First-principles data

[MACE-MPA-0 (machine-learned potential)] MnAg2SnTe4 [I-42m]: volume = 33.8 Å³ per atom
[r²SCAN-L] ordered Hf0.75Ti0.25P [P3m1], at 5 GPa: density of states within about 0.2 eV of the Fermi level = 0.296 states/eV per atom
[DFT (r2SCAN)] Na2LiTlI4 [Cmmm], +1% equibiaxial strain in (010): lowest optical phonon at the zone centre (negative if imaginary) = 33.26 cm⁻¹, mean electronic relative permittivity = 3.850, long-wavelength refractive index (mean over directions) = 1.962
[DFT-PBEsol] Hg2InAlI4 [P1]: longest distance from Al to its first shell of neighbours = 2.581 Å
[PET-OMat-S (machine-learned potential)] Pb3ZnSe4 [P4/mmm]: bulk modulus = 45 GPa
[HSEsol] Ta5Re [P4/mmm]: lowest optical phonon at the zone centre (negative if imaginary) = 79.80 cm⁻¹
[DFT (r2SCAN)] CaZn3Ge [P4mm]: resistivity from phonons at 300 K (in the basal plane) = 16.85 μΩ cm, resistivity from phonons at 300 K (along c) = 15.94 μΩ cm, electron-phonon coupling constant λ = 0.423, electrons' mean free path at 300 K = 11.65 nm
[r²SCAN+D3(BJ)-ATM] stannane (SnH4) [C2/c], at 3 GPa: computed smallest direct gap = 4.777 eV
[DFT (r2SCAN)] Pd5In [R32]: volume = 15.6 Å³ per atom
[hybrid DFT (HSE06)] Sr4ZnIn [P4/mmm], -1.2% uniaxial strain along [001]: density of states within about 0.2 eV of the Fermi level = 0.672 states/eV per atom, energy relative to the unstrained cell = 0.391 meV/atom, uniaxial stress, positive in tension = -0.250 GPa
[HSE03] CoCu2Ni [C2/m]: net moment = 0.72 μB per atom
[DFT (LDA)] Sc2Se2Te [Immm]: lowest optical phonon at the zone centre (negative if imaginary) = 53.13 cm⁻¹